Hf on La's site next to Si on La's site in hexagonal La2O3 (P-3m1) (charge +2) was studied in r2SCAN (remark: such values missed their lab check), where its initial-state ΔBE(O 1s) vs. defect-free crystal (single atom at r = 0.9 Å from defect center) equals 0.97 eV, its initial-state ΔBE(O 1s) vs. defect-free crystal (single atom at r = 2.1 Å from defect center) equals 0.45 eV, its mean initial-state O 1s binding energy shift of 2 atoms at 2.5 Å from the defect centre, relative to the pristine crystal equals 0.40 eV, its initial-state O 1s core-level binding energy shift relative to the pristine crystal, averaged over 2 atoms at 2.9 Å from the defect center (lower value of 2 inequivalent site types at that distance) equals 0.48 eV, its oxygen 1s initial-state chemical shift in binding energy, referenced to the perfect lattice and averaged over the 2 atoms in the higher-valued of 2 distinct sets lying 2.9 Å from the centre of the defect equals 0.72 eV and its initial-state ΔBE(O 1s) vs. defect-free crystal (single atom at r = 3.8 Å from defect center) equals 0.65 eV.

Within PBEsol, the band of the Si-O stretch of OH bonded to Si (mixed with the motion of the slab's own bonds; bend of OH bonded to Si; 7 modes per cell) at the reacting site after the step O-H* + RuCpEt(CO)2 → O-Ru(C5H5)(CO)2* + C2H6 on α-cristobalite SiO2(101) surface with 4.9 single silanol groups per nm² (simulation cell of 1.6 nm²) (remark: such values missed their lab check in r2SCAN+rVV10; the product may have lower forms) is found to have an intensity-weighted centroid of the harmonic frequencies of 904 cm-1.

the protolytic elimination of HBr from SiBr2F2 + HF to form SiBrF3 in the gas phase was studied in transition-state theory with Eckart tunneling on PW6B95-D3(BJ)//ωB97X-D3(BJ) (remark: the same calculation in ωB97M-V missed its lab check on rates), where its log₁₀ of the rate coefficient in cm³ molecule⁻¹ s⁻¹ at 100 °C in the high-pressure limit equals -27.7, its log₁₀ of the rate coefficient in cm³ molecule⁻¹ s⁻¹ at 200 °C in the high-pressure limit equals -24.6, its log₁₀ of the rate coefficient in cm³ molecule⁻¹ s⁻¹ at 300 °C in the high-pressure limit equals -22.6 and its log₁₀ of the rate coefficient in cm³ molecule⁻¹ s⁻¹ at 400 °C in the high-pressure limit equals -21.1.

Within CCSD(T)//ωB97X-D3(BJ), the ligand redistribution TaH2I3(g) + SiH4(g) → TaH3I2(g) + SiH3I(g) (remark: not checked against measurements; the saddle lies below the separated products; its basis overbinds saddles with such heavy atoms, so the barrier is probably too low) is found to have a singlet TS enthalpy relative to isolated reactants (T = 298 K) of 79.8 kJ mol⁻¹.

Within r2SCAN+rVV10 with HSE06 band edges, Nb on As's site in alpha-As2Te3 (C2/m) (on the 4i site with 6 Te neighbours at a mean 2.87 Å) (remark: a further charge may be stable; this method missed its lab check) is found to have a most positive thermodynamically stable charge state of 2 e.

Within r2SCAN, AlAs (F-43m) at a substitutional C doping level of 6.8×10²⁰ cm⁻³ (Al-site dopant fraction x = 3.12%) (periodic neutral impurities, r2SCAN lattice of the undoped host, spin-orbit coupling neglected) (remark: not checked against measurements; one dopant per cell can't show mixed charge states) is found to have a number of delocalized host-band carriers per dopant atom of 0.00.

An In atom (with a share of the trapped electrons; neighbours O at 2.08, 2.16 and 2.19 Å; H at 2.24 Å; nearest metal Zn at 2.56 Å; 1.97 Å from the defect) at an O vacancy with one H 3.7 Å away (charge -1; as H on metal; the missing O was bonded to 2 In and 2 Zn; the metals nearest to the vacant site are Zn at 1.8 Å, In at 2.0 Å, Zn at 2.3 Å, In at 2.7 Å and In at 3.4 Å) in amorphous In-Ga-Zn oxide (In:Ga:Zn = 5:1:6) was studied in r2SCAN (remark: a learned potential made the glass; it may ionize in a larger cell; metals trap two of the electrons, and in HSE06 such forms are almost never as stable as charge +1), where its number of s electrons gained within the atom's sphere on introducing the defect equals 0.12.

Within LAK on r2SCAN geometries, an O atom (bonded to 3 In and 1 Ga; 3.33 Å from the defect) at an O vacancy holding two H (charge +2; as one H on metal and a hydroxyl; the missing O was bonded to 3 Ga; nearest metals Ga at 1.9 Å, Ga at 2.0 Å, Ga at 2.4 Å, In at 3.3 Å and Ga at 3.3 Å) in amorphous In-Ga mixed oxide with a molar In-to-Ga ratio of 1:1 (remark: such values missed their lab check; a learned potential made the glass) is found to have an electric quadrupole coupling constant C_Q of the O-17 nucleus of -2.41 MHz.

A Zn atom (bonded to 4 O; 3.90 Å from the defect) at two interstitial H from a split H2 (charge 0; as one H on metal and a hydroxyl; the metals nearest to either H are Zn at 1.8 Å, In at 2.0 Å, Zn at 2.5 Å, In at 2.6 Å and In at 2.6 Å) in amorphous In-Zn mixed oxide with a molar In-to-Zn ratio of 2:1 was studied in LAK on r2SCAN geometries (remark: such values missed their lab check; a learned potential made the glass), where its electric quadrupole interaction constant C_Q(⁶⁷Zn) equals -18.7 MHz.

Within PBE0-D3(BJ)/SMD//B3LYP-D4, the aqueous cleavage of the Si-Si bond of SiH(OSiH3)2-SiH3 (a cluster model of silicon's native oxide) by acid hydrolysis with H3O⁺ (3 further explicit waters, etchant at 1 mol/L, an alternative to the lowest path found, direct path with no adduct) (remark: this method missed its lab check; probably too high, as the hydronium must stay beside the bond) is found to have a Gibbs free energy barrier at 25 °C (largest rise from the reactants or any preceding minimum) of 158.3 kJ mol⁻¹.

Ge on Si's site near the interface of pseudomorphic Si0.75Ge0.25 on Si(001) (3.4 Å into the Si from interface 1, at a site bonded to 4 Si, Fermi level at the VBM of Si0.75Ge0.25, against Ge and Si) was studied in r2SCAN (remark: one site in one model; not checked against measurements), where its ΔH_f (q = 0) equals 0.03 eV.

Within HSE06 on r2SCAN+rVV10 geometries, B1-phase AlN with Zn occupying 25% and Mo occupying 8.33% of cation sites (unstressed, disorder represented by a single Al32Zn12Mo4N48 quasirandom cell) (remark: not checked against measurements; an electronic state is unsure) is found to have a VBO vs. wurtzite phase, anion-site alignment of -0.64 eV and a LUMO level relative to the wurtzite phase's LUMO, aligned at the anions of 0.28 eV.

Within r2SCAN+rVV10, an O atom (in a molecule with no bond to the surface; bonded to H and C; accepting an H bond from N, donating an H bond to N) of intact adsorbed EtOH on a-Si3N4 surface at coverages of 4.3 nm⁻² for NH2 and 4.3 nm⁻² for NH (0.86 nm⁻² coverage) (remark: one small patch, and a learned potential made the glass; the surface is metastable, as it has a lower form) is found to have an internuclear distance of the oxygen-hydrogen bond of 0.99 angstrom, an internuclear distance of the oxygen-carbon bond of 1.42 angstrom, a d(H···A) of the H-bond accepted from N of 2.28 angstrom, a H-to-acceptor separation in the H bond donated to nitrogen of 1.92 angstrom and a height along the surface normal, measured from the adsorbate-free slab's topmost heavy atom of -0.4 angstrom.

Si3H8* → SiH3SiH2* + SiH3* on Si-terminated NbSi2(10-12) with 3.9 N(CH3)2 nm⁻² preadsorbed (A = 1.53 nm²) was studied in r2SCAN+rVV10//rev-vdW-DF2 (remark: the same calculation in rev-vdW-DF2 missed its lab check on clean surfaces' barriers; the surface itself rearranges; the layer rearranges into a higher form than its reference, and a lower one may exist; only an estimate, as no saddle converged; it binds differently on the clean surface; the clean surface's value is doubtful), where its TS energy shift, covered minus clean surface, gas-referenced equals 1.65 eV.

Within PW6B95-D3(BJ)//ωB97X-D3(BJ), the gas-phase ligand exchange NiH(tmeda)Cl + SiH4 → NiH2(tmeda) + SiH3Cl (tmeda: tetramethylethylenediamine) (remark: not checked against measurements; a ground state's spin is unsure) is found to have a heat of reaction ΔH at 298 K of 63.2 kJ mol⁻¹.

a silicon dangling bond with two O back-bonds and one Si back-bond near the SiO2/Si(110) interface (1.4 Å into the amorphous SiO2 from interface 1, total charge 0, reaction: Si-Cl + H2O → Si-OH + HCl) was studied in RPBE (remark: one path at one site in one model; a higher saddle may be missing; not checked against measurements), where its forward energy barrier equals 0.92 eV and its reverse reaction barrier equals 1.02 eV.